Computed values

- beta-Sr2SiO4: G0W0@r2SCAN (with r2SCAN's spin-orbit coupling added) calculated E_g,dir − E_g (G0W0+SOC) 0.03 eV
- ZnBeO2 (space group No. 122): G0W0@r2SCAN (with r2SCAN's spin-orbit coupling added) calculated E_g,dir − E_g (G0W0+SOC) 0.00 eV